Calculated properties

| Crystal | Space group | System | Method | Remark | Result |
|---|---|---|---|---|---|
| P substituting for Co at the Σ9 (221)[1-10] symmetric tilt grain boundary in fluorite CoSi2 | - | solute swapped for a Co atom 0.6 Å from the plane of the boundary, one per 1.27 nm² of boundary area | r²SCAN | not checked against measurements | E_seg relative to a substitutional site in bulk CoSi2 (negative if bound) 0.06 eV |
| gas-phase ion-pair formation e⁻ + Hf(NMe2)2(OiPr) → Hf(NMe2)2⁺ + OiPr⁻ + e⁻ | - | - | PBE0-D3(BJ)//ωB97X-D3(BJ) | not checked against measurements | reaction threshold energy from thermochemistry at 0 K 8.99 eV |
| a shorted capacitor of polar (Pca21) Hf0.5Zr0.5O2 (001) between W(110) electrodes | - | 8 cation planes thick, ordered alloy, bcc W strained to fit the film, abrupt single-domain model, polarization counted from cubic fluorite, with 1/2 O removed for each outermost cation at its top interface | PBEsol on r2SCAN+rVV10 geometries | not checked against measurements; such voltages were far off in lab checks, mostly with the wrong sign | built-in bias from the top-minus-bottom electron barrier difference at zero electric displacement -0.33 V |
| H-passivated GaN(0001), except at the reaction site | - | reaction NH3(g) + CH3* → NH2* + CH4(g) (exchange with a surface group; the molecule's H atom bonds to the surface group's C atom, and the rest of the molecule stays on the surface) at a surface B atom next to Ga, fractional H surface coverage 0.75, Ga-H at a neighbouring site, slab supercell with 1.05 nm² surface area per side | RPBE//r2SCAN+rVV10 | not checked against measurements | energy barrier measured from the adsorbed state 1.85 eV; apparent barrier referenced to separated reactants 0.73 eV; Ea,rev (from adsorbed products) 1.63 eV |
| gas-phase reaction TiCl4 + H2S → TiCl3(SH) + HCl | - | - | transition-state theory on r2SCAN-D4//PBE0-D3(BJ) | not checked against measurements; the barrier from the reactants' complex may be much higher | decadic logarithm of the rate per molecule (s⁻¹) at T = 200 °C with 100 Pa of the co-reactant -4.9; decadic logarithm of the rate per molecule (s⁻¹) at T = 300 °C with 100 Pa of the co-reactant -3.4; decadic logarithm of the rate per molecule (s⁻¹) at T = 400 °C with 100 Pa of the co-reactant -2.4 |
| polar orthorhombic (Pca21) ZrO2 with Ca on 3.12% of the cation sites and compensating vacancies on 1.56% of the O sites | - | stress-free, one quasi-random Zr31CaO63 cell, single domain, axis 1 the long one and 3 along the polarization as counted from fluorite | r2SCAN+rVV10 | not checked against measurements | d33 piezoelectric coefficient -2.3 pm/V; d31 piezoelectric coefficient -1.5 pm/V; d32 piezoelectric coefficient -3.6 pm/V; d15 piezoelectric coefficient -2.5 pm/V; d24 piezoelectric coefficient 8.3 pm/V; piezoelectric strain coefficient d33,f of a laterally clamped film, along c -4.03 pm/V |
| gas-phase reaction e + CrOF4 → CrF4 + O⁺ + 2e | - | - | PBE0-D3(BJ)//ωB97X-D3(BJ) | not checked against measurements | reaction threshold energy from thermochemistry at 0 K 15.14 eV |
| pristine Rh(111) | - | Ru atom (bonded to 7 C, and to 3 Rh of the surface) of intact adsorbed Ru(EtCp)2, at a coverage of 1.01/nm² | r2SCAN ΔSCF on r2SCAN+rVV10 geometries | not checked against measurements; partly dissociated, with a bond stretched by over 18%; less sure for a transition metal in a compound | core-level Ru 3d5/2 binding-energy shift (relative to Ru bonded to 10 C in gaseous Ru(EtCp)2, after adding the adsorbate-free surface's work function) -0.47 eV; initial-state part of the Ru 3d5/2 shift (relative to Ru bonded to 10 C in gaseous Ru(EtCp)2, after adding the adsorbate-free surface's work function) 2.44 eV; final-state (screening) part of the Ru 3d5/2 shift (relative to Ru bonded to 10 C in gaseous Ru(EtCp)2, after adding the adsorbate-free surface's work function) -2.91 eV |
| low quartz (SiO2) | - | B_Si defect, charge 0, spin 1/2, about C1 symmetry, nucleus: O with 2 Si at 1.60 to 1.62 Å, 2.59 Å from the atom with the most spin | PBEsol on HSE06 geometries | - | ¹⁷O A_iso -0.03 MHz; ¹⁷O dipolar hyperfine coupling T (A∥ = a_iso + 2T) -13.9 MHz; quadrupolar coupling constant χ of oxygen-17 -4.77 MHz; integrated spin magnetization in the atom's Voronoi volume 0.081 electrons |
| rutile SnO2 | P42/mnm | Si on Sn's site, neutral, 1e20 defects/cm³, averaged over directions | HSE06 (partly with r2SCAN force constants) + T-matrix and Boltzmann transport | the same calculation in r2SCAN missed its lab check | relative reduction in κph (300 K) 18 %; defect contribution to the thermal resistivity at 300 K 4.7 m K/kW |
| step CH3OH* + O* → CH3O* + OH* on Ru(0001) with a preadsorbed O coverage of 11.8 nm⁻² | - | surface cell area 1.02 nm² | harmonic transition-state theory on r2SCAN+rVV10//rev-vdW-DF2 | the same calculation in rev-vdW-DF2 missed its lab check on clean surfaces' barriers | lg(kf/s⁻¹) at 200 °C, site-normalised, unit coverages 7.5; lg(kf/s⁻¹) at 300 °C, site-normalised, unit coverages 8.4; lg(kf/s⁻¹) at 400 °C, site-normalised, unit coverages 9.0; log10 kb (s⁻¹ per site, unit coverages) at 300 °C 8.4 |
| aqueous reaction with reactants H2O2 and Si(OH)3(OSiH3) and products Si(OH)3(OOH) and SiH3(OH) | - | un-ionized molecules at 1 M in pure water, without explicit solvation | ωB97M-V/C-PCM//B3LYP-D4 | checked against only a few measurements | G(products) − G(reactants) at 25 °C 28.2 kJ/mol |
| Cl2 adsorbed on β-Si3N4(0001) with 6.0 NH2 and 6.0 NH per nm² | - | coverage 0.67 per nm², intact | r2SCAN+rVV10 | not checked against measurements | adsorption energy (negative if bound) -0.74 eV |
| monoclinic HfO2 | - | Au_Hf defect, charge -2, spin 1/2, about C1 symmetry, nucleus: Hf with 7 O at 1.99 to 2.27 Å, 3.66 Å from the atom with the most spin | HSE | hardly checked against measurements for such a metal; the isotropic part lacks core polarization | principal component of A(¹⁷⁷Hf) with the smallest absolute value 7.43 MHz; intermediate-magnitude principal value of the ¹⁷⁷Hf hyperfine tensor 8.12 MHz; ¹⁷⁷Hf A-tensor eigenvalue of largest magnitude 9.98 MHz |
| gaseous TiCl3(OSiH3) | - | name: trichloro(siloxo)titanium | ωB97X-D3(BJ) | - | q_Hirshfeld(Ti) 0.51 e; Hirshfeld charge on each Cl atom -0.14 e; Hirshfeld charge on the siloxo ligand -0.10 e |
| amorphous InGaZnO4 cooled from the melt at 3 K/ps | - | In atom (neighbours O at 2.07, 2.16, 2.20 and 2.59 Å; nearest metal Zn at 3.30 Å; 2.13 Å from the defect) with the most spin in its sphere at an O vacancy holding two H (charge +1; as H2; the missing O was bonded to 1 In, 1 Ga and 1 Zn; nearest metals In at 2.1 Å, Zn at 2.4 Å, Zn at 2.9 Å, Ga at 3.0 Å and Ga at 3.2 Å) | HSE06 on r2SCAN geometries | a learned potential made the glass; it may ionize in a larger cell; this form is never the stable one in HSE06 | Ns↑ − Ns↓ in the atom's PAW sphere 0.240 electrons; p-electron spin moment of the atom within its PAW sphere 0.075 electrons; net spin of d character in the atom's projector augmented-wave sphere 0.009 electrons |
| Cl-adsorbed Mo(110) (θ = 7.2 Cl/nm², initially adsorbate-free surface) | - | removal of one surface atom as MoCl5(g), 0.84 nm² surface cell | RPBE//r2SCAN+rVV10 | not checked against measurements; an upper bound | lowest removal energy found among the sites, with any ligands supplied by the surface 8.14 eV |
| (SH + H)/Ge(100)-(2×1) with one pair on every dimer and all pairs oriented alike along the row | - | band of the Ge-H stretch of GeH bonded to three Ge (4 modes per cell), cell area 1.3 nm² | rev-vdW-DF2 | - | intensity-weighted harmonic frequency ΣI_iω_i/ΣI_i 1977 cm-1 |
| gas-phase dissociative ionization e⁻ + InMeI → InMe + I⁺ + 2 e⁻ | - | - | B2GP-PLYP-D3(BJ)//ωB97X-D3(BJ) | not checked against measurements | reaction threshold energy from thermochemistry at 0 K 11.96 eV |
| FE BaTiO3 (tetragonal, P4mm, (001) orientation) contacted on both sides by TiN(001) electrodes shorted together | - | 16 cation planes thick, ending in TiO2 below and BaO above, rock-salt TiN strained to fit the film, abrupt single-domain model, polarized toward the top interface, planes counted from the interface that the polarization points away from | r2SCAN+rVV10 | not checked against measurements; the electrode is strained by up to 6.1% | layer-averaged cation Bader charge (cation layer 1) 2.18 e; layer-averaged cation Bader charge (cation layer 2) 1.57 e; layer-averaged cation Bader charge (cation layer 3) 2.29 e; layer-averaged cation Bader charge (cation layer 4) 1.56 e; layer-averaged cation Bader charge (cation layer 5) 2.29 e; layer-averaged cation Bader charge (cation layer 6) 1.56 e |
| amorphous In-Ga-Zn-O (In:Ga:Zn = 1:3:2) | - | O vacancy (charge +1; the missing O was bonded to 2 Ga and 2 Zn; nearest metals Zn at 1.4 Å, Ga at 1.8 Å, Zn at 2.3 Å, Ga at 2.3 Å and Ga at 3.4 Å) | HSE | not checked against measurements; a learned potential made the glass | energy of charge state q minus the mean energy of states q−1 and q+1 (q is never stable when positive) 0.94 eV |
| zinc-blende BP | F-43m | Ru on B's site, charge +1, no free-carrier scattering | r2SCAN + T-matrix and Boltzmann transport | this method missed its lab check on dopants that give free carriers | defect density required to reduce the lattice thermal conductivity by 10% at 300 K 1e+18 cm⁻³; defect density required to reduce the lattice thermal conductivity by 50% at 300 K 3e+19 cm⁻³ |
| bare α-Al2O3(0001) | - | surface Al atom (bonded to 3 O, and to F of the adsorbate; 0.4 Å above the adsorbate-free surface's top heavy atom; one of 2 alike) beside reacted NF3 (split into NO (with O from the slab, with no bond to the surface) and 3 × F (on Al)), coverage 0.73 per nm² | r2SCAN+rVV10 | other products may be lower | shortest Al–O bond length 1.74 angstrom; maximum Al–O bond length 1.79 angstrom; Al–F(ads) bond length 1.70 angstrom |
| amorphous In-Ga-Zn-O (In:Ga:Zn = 2:1:3) | - | H atom (neighbours Zn at 1.71 Å (which has 3 O), Zn at 1.78 Å (4 O), Zn at 2.05 Å (4 O); nearest O at 2.52 and 2.60 Å) at interstitial H (charge 0; as H on metal; nearest metals Zn at 1.7 Å, Zn at 1.8 Å, Zn at 2.1 Å, Zn at 3.5 Å and Ga at 3.5 Å) | LAK on r2SCAN geometries | a learned potential made the glass; the structure isn't a minimum in HSE06; this form is never the stable one in HSE06 | Ns↑ − Ns↓ in the atom's PAW sphere 0.103 electrons |
| 6.25 cat.% Al + 6.25 cat.% Sc co-doped tetragonal Hf0.5Zr0.5O2 (P42/nmc) with compensating O vacancies on 3.12% of O sites | - | fully relaxed, single Hf14Zr14Al2Sc2O62 SQS | r2SCAN+rVV10 | the tetragonal cell is distorted, and is tetragonal only on average | cell volume normalised by the number of cation sites 33.04 Å³ |
| oxygen vacancy in amorphous indium–gallium–zinc oxide (In:Ga:Zn atomic ratio 1:1:4) | - | 156-atom supercell, sample 1 | HISS | a learned potential made the glass; not checked against measurements | migration energy for long-range transport measured from the global-minimum site, charge state +2 1.86 eV |
| hydrolytic breaking of the Si-Si bond by aqueous acid (H3O⁺) in silicon modeled as the cluster SiH(SiH3)(OH)-SiH3 | - | 3 added explicit waters, c(etchant) = 1 mol/L, along the associative path | PBE0-D3(BJ)/SMD//B3LYP-D4 | this method missed its lab check; probably too high, as the hydronium must stay beside the bond | Δ‡G at 25 °C (greatest increase from the reactants or any preceding local minimum) 150.6 kJ/mol; lg(k/s⁻¹) per bond from Eyring theory at 25 °C and c(etchant) = 1 mol/L -13.6 |
| Si3Ge (P-4m2) with P on 12.5% of the Ge sites (1.5×10²¹ cm⁻³) | - | ordered alloy, periodic array of neutral dopants, at the undoped r2SCAN lattice, no spin-orbit coupling | LAK on r2SCAN geometries | the same calculation in HSE06 missed its lab check; the sampled k-points may miss some valleys | m*e,opt of the undoped host at matched carrier density with jellium compensation 0.473 m₀; Drude plasma frequency of the pristine host with the same electron concentration and a uniform compensating background 2.10 eV |
| gas-phase reaction SbH2(OMe) → SbH + MeOH | - | - | ωB97M-V//PBE0-D3(BJ) | not checked against measurements; the products need a change of spin | one-step enthalpic barrier at 298 K 197.7 kJ/mol; one-step free-energy barrier, ΔG‡, at T = 298 K and p = 1 bar 197 kJ/mol; one-step free-energy barrier, ΔG‡, at T = 500 K and p = 1 bar 196 kJ/mol; one-step free-energy barrier, ΔG‡, at T = 700 K and p = 1 bar 196 kJ/mol |
| Ru atom inserted into amorphous SiOCN containing 11% H | - | +1 charge state, Fermi level at the middle of the gap, averaged over supercells using the most stable site in each | DD-PBE0 on r2SCAN geometries | not checked against measurements; the glass is a bond-switching model; this method may prefer other sites | incorporation energy relative to an isolated Ru atom -1.57 eV |
| the gas-phase ion-pair formation e⁻ + InBr2 → InBr⁺ + Br⁻ + e⁻ | - | - | B2GP-PLYP-D3(BJ)//ωB97X-D3(BJ) | not checked against measurements | reaction threshold energy from thermochemistry at 0 K 7.38 eV |
| an O vacancy near the interface of amorphous Al2O3 on amorphous InGaZnO4 | - | 3.1 Å into the amorphous Al2O3 from interface 2, at a site bonded to 3 Al | TASK | one site in one model; shallow levels aren't counted; a lower structure may be missing | only stable charge state within the gap of amorphous InGaZnO4 2 e |